DFT results

## Mn2O3 (No. 148), double counting: following, kelvin: 600
PBEsol+DMFT at 600 K results
magnetic-ion contribution to the states at the poorer edge of that gap: 43 %

## CrLi2O3 (No. 15), double counting: following, kelvin: 600
PBEsol+DMFT at 600 K results
magnetic-ion contribution to the states at the poorer edge of that gap: 71 %

## Tl6VI8 (I4/mmm), double counting: following, kelvin: 600
PBEsol+DMFT at 600 K results
magnetic-ion contribution to the states at the poorer edge of that gap: 39 %

## hexagonal InFeO3
PBEsol+DMFT at 600 K results
magnetic-ion contribution to the states at the poorer edge of that gap: 0.0 %

## spinel MnLu2Se4
PBEsol+DMFT at 600 K results
magnetic-ion contribution to the states at the poorer edge of that gap: 0.0 %

## PtCo2O6 (No. 162), double counting: following, kelvin: 600
PBEsol+DMFT at 600 K results
magnetic-ion contribution to the states at the poorer edge of that gap: 0.0 %

## CoZnGe2O6 (No. 15)
PBEsol+DMFT at 600 K results
magnetic-ion contribution to the states at the poorer edge of that gap: 0.0 %

## Ni2Li3SbO6 (No. 12)
PBEsol+DMFT at 600 K results
magnetic-ion contribution to the states at the poorer edge of that gap: 0.0 %